{"compound": "ZrTiMo2Si4", "space_group": "Pmm2", "system": "Ta substituting for Zr, 1 in 4", "method": "BEEF-vdW", "density of states within about 0.4 eV of the Fermi energy [states/eV per atom]": 0.621}
{"compound": "Al3RuTi2", "space_group": "P63/mmc", "method": "PBEsol", "density of states within about 0.4 eV of the Fermi energy [states/eV per atom]": 0.943}